| crystal | space group | case | functional | calculated VBM–CBM gap [eV] | expt. |
|---|---|---|---|---|---|
| Pb5Cr2V2O16 | C2 | non-spin-polarized | r2SCAN+rVV10 | 2.43 | - |
| Li2RhIr | P-3m1 | - | DFT-r2SCAN | 0.00 | - |
| Zn2GaSe3I | P1 | - | DFT-HSE06 | 2.50 | - |
| ThIr3 | R-3m | - | DFT-PBE | 0.00 | ThIr3 (phase not stated): band gap = 0 eV (a metal, no gap) |
| CuOCl | Pmmn | - | HSE06+D3 | 1.56 | - |
| BaZnSbF | P4/nmm | - | DFT-HSE06 | 0.11 | - |
| SrTiTeO6 | P312 | - | r2SCAN+rVV10 | 3.09 | - |
| Rb2RaH4 | I-42d | - | DFT-HSE06 | 3.89 | - |